Simulation summary

The W interstitial in B-Nb2O5 (C2/c) was studied in HSE06 (remark: the guest may have taken a host atom's site), where its nearest-neighbour W–O distance, charge state +6 equals 1.82 Å, its nearest-neighbour W–O distance, charge state +5 equals 1.81 Å and its nearest-neighbour W–O distance, charge state +4 equals 1.82 Å.